Calculated properties

MACE-MPA-0 (machine-learned potential) run on Mn2OSe (space group P3m1, no. 156), P = 1 GPa (remark: without LO-TO splitting) finished: highest Γ-point phonon frequency = 373 1/cm
r2SCAN+rVV10 run on Bi4SeTe5 (space group R-3m), +1.6% uniaxial strain along [1-100] (remark: without LO-TO splitting) finished: highest Γ-point phonon frequency = 151 1/cm
DFT-LDA run on CsCl-type TlY (space group Pm-3m) (remark: without LO-TO splitting) finished: highest Γ-point phonon frequency = 103 1/cm
GGA-PBEsol run on GaAl3P2Bi2 (space group R3m, no. 160), +1.5% biaxial (0001) strain at constant perpendicular cell length (remark: without LO-TO splitting) finished: highest Γ-point phonon frequency = 407 1/cm